Computed values

compound & space group & case & functional & E$_{surf}$ [J m⁻²] \\
\hline
CrV$_3$Zr$_4$As$_4$ & Pm & (112) surface & r2SCAN & 1.71 \\
Co$_2$SiO$_4$ & Fddd & (101) surface & r2SCAN & 0.67 \\
In$_2$RhCo & Fm$\bar{3}$m & (210) surface & r2SCAN & 1.49 \\
L21 GaVNi$_2$ & - & (111) surface, nonmagnetic calculation & r2SCAN & 2.10 \\